{"formula": "Ge₄IrLa₂Ni₃", "sg": "Cmm2", "case": "arsenic substituting for germanium (As_{Ge}) (next to 2 Ir and 2 Ni), 1 out of 12", "xc": "rVV10", "average DOS within approximately ±0.4 eV of the Fermi level [states/eV per atom]": 0.674}
{"formula": "Y2ScH3I6", "sg": "Cm", "xc": "r2SCAN+D3(BJ)", "formation enthalpy [eV per atom]": -1.50}
{"formula": "AlZn₃Zr₄", "sg": "P4/mmm", "case": "(110) surface, thickness t = 6.5 Å", "xc": "DFT-HSE06", "work function [eV]": 3.86}
{"formula": "CdPb₂Se₄Sn", "sg": "R-3m", "case": "neutral copper at an interstitial site (Cuᵢ), supercell of 32 atoms", "xc": "DFT-PBEsol", "calculated E_gap (HOMO-LUMO) [eV]": 0.000}
{"formula": "AuC₁₂Mg₇", "sg": "P1", "case": "closely spaced dopants", "xc": "DFT-r2SCAN", "pairwise interaction energy ΔE_int (positive = repulsive) [eV]": -0.608}
{"formula": "Hf2Nb4C3", "sg": "C2/m", "xc": "mBEEF", "average DOS within approximately ±0.4 eV of the Fermi level [states/eV per atom]": 0.428, "energy of mixing ΔE_mix (reference states: Nb₂C and Hf₂C, both in space group P-3m1) [meV atom⁻¹]": -4.329}
{"formula": "Ga₃GePd₄", "sg": "R3", "case": "lithium substituting for gallium (Li_{Ga}), 1 out of 12", "xc": "PET-OMat-S (machine-learned potential)", "substitution energy E_sub [eV]": -0.30}
{"formula": "K3Au3As2", "sg": "R-3m", "case": "Cd substituting for Au, 1 in 12", "xc": "DFT-HSE06", "calculated largest Eg near the Fermi energy [eV]": 1.482, "calculated E_gap (HOMO-LUMO) [eV]": 0.000}
{"formula": "MgNiSc", "sg": "P-62m", "case": "(10-10) surface, thickness t = 6.1 Å", "xc": "DFT-PBEsol", "surface energy γ [J m⁻²]": 1.37}
{"formula": "O₇Sr₂Ta₂", "sg": "C2/m", "xc": "MACE-MPA-0 (machine-learned potential)", "formation enthalpy [eV per atom]": -3.18}
{"formula": "LaS₂Y", "sg": "R-3m", "case": "(11-20) surface, thickness t = 7.9 Å", "xc": "DFT-PBEsol", "average DOS within approximately ±0.2 eV of the Fermi level [states/eV per atom]": 0.600}
{"formula": "MgSeTe₃Zn₃", "sg": "Cm", "case": "(010) surface, thickness t = 8.5 Å", "xc": "HISS", "CBM depth below vacuum [eV]": 3.10}